Computed values

SnSi3 (P3m1), Ge substituting for Sn (site 2 of 2), 1 in 8 / HSE06 hybrid DFT / density of states within about 0.4 eV of the Fermi energy: 0.034 states/eV per atom